Y2Co3Ge5 [Ibam]
functional: r²SCAN+DMFT at 600 K with a fixed double counting
sensitivity of the electrical resistivity to a factor-of-ten decrease in the assumed scattering rate: 73 %

AlGaCu₂Te₄ [I4̄], gap: HSE06, wavelength: 1550, thickness: 500
functional: an independent-particle absorption spectrum (r²SCAN, shifted to HSE06's gap)
calculated offset of the absorption edge above Eg: 0.22 eV
optical constant n at 1550 nm: 3.02
birefringence (λ = 1550 nm): 0.010

TiTlRbO₃ [Cmcm]
functional: hybrid DFT (HSE06)
calculated VBM–CBM gap: 4.12 eV

Ti5Al2C3 [R-3m]
functional: DFT (r2SCAN)
electrical resistivity at 300 K: 15.6 μΩ·cm

NiK₂O₂ [I4/mmm]
functional: r²SCAN+U
remark: without scattering by spins
lattice thermal conductivity along the a axis at 300 K from the Boltzmann transport equation with r2SCAN+U: 3.26 W/(m K)
lattice thermal conductivity along the b axis at 300 K (BTE, r2SCAN+U): 3.26 W/(m K)
κph ∥ c (300 K, BTE, r2SCAN with Hubbard U): 4.81 W/(m K)
largest eigenvalue of κ_lat (r2SCAN+U, phonon BTE, T = 300 K): 4.81 W/(m K)
orientation-averaged κph at 300 K with all elements monoisotopic (Boltzmann transport, r2SCAN with a Hubbard U correction): 3.81 W/(m K)

Sc₂Ge₂O₇ (scandium pyrogermanate) [Fd3̄m]
functional: PBE0
calculated lowest direct bandgap: 6.50 eV
theoretical density: 5.23 g/cm³
E_hull (compound itself excluded from the hull): 19 meV atom⁻¹

chalcopyrite silver gallium sulfide [I4̄2d]
functional: HSE06, on the structure from r²SCAN, of the electrons alone, at long wavelengths
HSE06 birefringence: 0.054
n_HSE06: 2.394
experiment: size of the birefringence 0.054 (at 10600 nm), refractive index 2.32 (chalcopyrite)

ZnCdMg₁₄O₁₆ [P4/mmm], temperature: 300, grain: 20
functional: DFT (PBEsol)
lattice thermal conductivity κl parallel to c at T = 300 K from Boltzmann transport calculations with the PBEsol functional: 14.63 W/(m K)